First-principles data

formula & space group & method & ΔE_f [eV/atom] \\
\hline
LiTlY2S4 & #63 & r2SCAN & -1.90 \\